Calculated properties

Na3NbO8 (space group I-42m, #121) | GGA-PBE (remark: without LO-TO splitting) | highest-frequency Γ mode without LO–TO splitting: 880 cm^-1
L12 CuNi3 | LDA (VWN) (remark: doubtful) | net magnetic moment μ: 0.33 Bohr magnetons per atom